Calculated properties

With GGA-PBE, we obtain for sodium lithium carbonate (space group #12) (remark: doubtful: it includes the strain energy of another functional's geometry) an enthalpy of mixing ΔH_mix from the C2/m end members Na₂CO₃ and Li₂CO₃ of 52.08 meV per atom.